Cu monomer on Ta(110) with a quarter of the first-layer atoms replaced by Co by transition-state theory on RPBE with PBEsol's prefactor (remark: not checked against measurements; the slab's magnetism may be an artefact; the added element's arrangement is assumed; the prefactor is assumed, and may be tenfold off) => single-path rate of place exchange between adatom and surface atom at 25 °C 0.037 s⁻¹, single-path rate of place exchange between adatom and surface atom at 100 °C 22 s⁻¹, single-path rate of place exchange between adatom and surface atom at 250 °C 32000 s⁻¹, single-path rate of place exchange between adatom and surface atom at 400 °C 1.8e+06 s⁻¹
a single W adatom on Cu(100) with Si in a quarter of its top layer by transition-state theory on PBEsol with r2SCAN+rVV10's prefactor (remark: not checked against measurements; the adatom is metastable, as it's lower once it enters or rearranges the surface; functionals disagree on its spin; the added element's arrangement is assumed; the prefactor is assumed, and may be tenfold off; only a scale, as the barrier is under 3 kT) => single-path rate of place exchange between adatom and surface atom at 25 °C 1.3e+12 s⁻¹, single-path rate of place exchange between adatom and surface atom at 100 °C 1.6e+12 s⁻¹, single-path rate of place exchange between adatom and surface atom at 250 °C 2.1e+12 s⁻¹, single-path rate of place exchange between adatom and surface atom at 400 °C 2.5e+12 s⁻¹
a single Ru adatom on W(211) by transition-state theory on PBEsol (remark: the same calculation in r2SCAN+rVV10 missed its lab check on barriers; the prefactor is assumed, and may be tenfold off) => single-path rate of place exchange between adatom and surface atom at 25 °C 7.7e-20 s⁻¹, single-path rate of place exchange between adatom and surface atom at 100 °C 1.7e-13 s⁻¹, single-path rate of place exchange between adatom and surface atom at 250 °C 2.8e-06 s⁻¹, single-path rate of place exchange between adatom and surface atom at 400 °C 0.029 s⁻¹
a single Ru adatom on Mo(110) with Mg in a quarter of its top layer by transition-state theory on RPBE with r2SCAN+rVV10's prefactor (remark: not checked against measurements; the added element's arrangement is assumed; the prefactor is assumed, and may be tenfold off) => single-path rate of place exchange between adatom and surface atom at 25 °C 8.7e-16 s⁻¹, single-path rate of place exchange between adatom and surface atom at 100 °C 2.9e-10 s⁻¹, single-path rate of place exchange between adatom and surface atom at 250 °C 0.00055 s⁻¹, single-path rate of place exchange between adatom and surface atom at 400 °C 1.7 s⁻¹
Mo monomer on Ru(0001) with a quarter of the first-layer atoms replaced by Sb by transition-state theory on r2SCAN+rVV10 with PBEsol's prefactor (remark: not checked against measurements; the program warned about an electronic state; the slab's magnetism may be an artefact; the added element's arrangement is assumed; the prefactor is assumed, and may be tenfold off) => single-path rate of place exchange between adatom and surface atom at 25 °C 0.00076 s⁻¹, single-path rate of place exchange between adatom and surface atom at 100 °C 1.0 s⁻¹, single-path rate of place exchange between adatom and surface atom at 250 °C 4000 s⁻¹, single-path rate of place exchange between adatom and surface atom at 400 °C 380000 s⁻¹
Ru adatom on Pd(100) by transition-state theory on RPBE with PBEsol's prefactor (remark: the same calculation in r2SCAN+rVV10 missed its lab check on barriers; the slab's magnetism may be an artefact; the prefactor is assumed, and may be tenfold off) => single-path rate of place exchange between adatom and surface atom at 25 °C 16000 s⁻¹, single-path rate of place exchange between adatom and surface atom at 100 °C 760000 s⁻¹, single-path rate of place exchange between adatom and surface atom at 250 °C 6.1e+07 s⁻¹, single-path rate of place exchange between adatom and surface atom at 400 °C 6.9e+08 s⁻¹
Ru adatom on Rh(110) by transition-state theory on PBEsol (remark: the same calculation in r2SCAN+rVV10 missed its lab check on barriers; functionals disagree on its spin; the prefactor is assumed, and may be tenfold off) => single-path rate of place exchange between adatom and surface atom at 25 °C 1.3 s⁻¹, single-path rate of place exchange between adatom and surface atom at 100 °C 340 s⁻¹, single-path rate of place exchange between adatom and surface atom at 250 °C 190000 s⁻¹, single-path rate of place exchange between adatom and surface atom at 400 °C 6.4e+06 s⁻¹
Rh adatom on Ir(100) by transition-state theory on r2SCAN+rVV10 (remark: this method missed its lab check on barriers; the prefactor is assumed, and may be tenfold off) => single-path rate of place exchange between adatom and surface atom at 25 °C 2.1e-06 s⁻¹, single-path rate of place exchange between adatom and surface atom at 100 °C 0.0091 s⁻¹, single-path rate of place exchange between adatom and surface atom at 250 °C 130 s⁻¹, single-path rate of place exchange between adatom and surface atom at 400 °C 26000 s⁻¹
Ru monomer on Co(0001) with a quarter of the first-layer atoms replaced by Zn by transition-state theory on r2SCAN+rVV10 with RPBE's prefactor (remark: not checked against measurements; the added element's arrangement is assumed; the prefactor is assumed, and may be tenfold off) => single-path rate of place exchange between adatom and surface atom at 25 °C 5.8e-13 s⁻¹, single-path rate of place exchange between adatom and surface atom at 100 °C 4.9e-08 s⁻¹, single-path rate of place exchange between adatom and surface atom at 250 °C 0.020 s⁻¹, single-path rate of place exchange between adatom and surface atom at 400 °C 27 s⁻¹
a single W adatom on Pt(111) by transition-state theory on r2SCAN+rVV10 (remark: this method missed its lab check on barriers; the program warned about an electronic state; the prefactor is assumed, and may be tenfold off) => single-path rate of place exchange between adatom and surface atom at 25 °C 0.00021 s⁻¹, single-path rate of place exchange between adatom and surface atom at 100 °C 0.40 s⁻¹, single-path rate of place exchange between adatom and surface atom at 250 °C 2200 s⁻¹, single-path rate of place exchange between adatom and surface atom at 400 °C 260000 s⁻¹
W adatom on Al(111) by transition-state theory on PBEsol (remark: the same calculation in r2SCAN+rVV10 missed its lab check on barriers; functionals disagree on its spin; the prefactor is assumed, and may be tenfold off) => single-path rate of place exchange between adatom and surface atom at 25 °C 7.3e+10 s⁻¹, single-path rate of place exchange between adatom and surface atom at 100 °C 2.2e+11 s⁻¹